- PbSe [Cmcm, orthorhombic]: optB88-vdW (remark: doubtful) hole mass (harmonic mean over directions) 0.231 m_e; vs experimental value: PbSe (Fm-3m): hole mass 0.34 m_e (weighted average)
- GeNa4O2S4Si [Cm, monoclinic]: r2SCAN meta-GGA hole mass (harmonic mean over directions) 1.829 m_e